Calculated properties

When orthorhombic Co5Pd [Amm2] (+3% biaxial strain in the (001) plane) is calculated with DFT (PBEsol), the a-axis length is 8.358 Å, the cell parameter along the b axis is 2.617 Å, the c-axis length is 12.70 Å, the density is 9.590 g/cc, the mean NN distance is 2.447 Å and the min. Co–1NN distance is 2.371 Å.
When Ni2InBi [P4mm] (at 8 GPa) is calculated with DFT (PBEsol), the a-axis length is 3.506 Å, the c-axis length is 5.279 Å, the density is 11.29 g/cc, the mean NN distance is 2.498 Å, the min. Bi–1NN distance is 2.531 Å and the maximum first-shell bond length around bismuth is 2.748 Å.
When hexagonal TaSiC2 [P6_3mc] (at 12 GPa) is calculated with DFT (PBE), the a-axis length is 3.153 Å, the c-axis length is 10.93 Å, the density is 8.225 g/cc, the mean NN distance is 1.931 Å, the min. C–1NN distance is 1.898 Å and the maximum first-shell bond length around carbon is 2.135 Å.
We ran DFT (PBEsol) on PtPdSi2 [Pmn21] (+2.4% biaxial strain in the (100) plane) and found that its a-axis length is 3.428 Å, its cell parameter along the b axis is 5.694 Å, its c-axis length is 6.151 Å, its density is 9.893 g/cc, its mean NN distance is 2.449 Å and its min. Si–1NN distance is 2.443 Å.